* reduced-density amorphous InGaZnO$_{4}$ (ρ = 4.75 g cm⁻³), In atom (bonded to 5 O; 3.96 Å from the defect) at an O vacancy (charge 0; the missing O was bonded to 2 In and 1 Ga; nearest metals Ga at 1.6 Å, In at 1.8 Å, In at 2.4 Å, Ga at 3.4 Å and In at 3.6 Å): r2SCAN (remark: such values missed their lab check, which had only other elements; a learned potential made the glass) ¹¹⁵In nuclear quadrupole coupling constant (C_Q) 230 MHz, asymmetry η$_{Q}$ of the quadrupole coupling tensor 0.58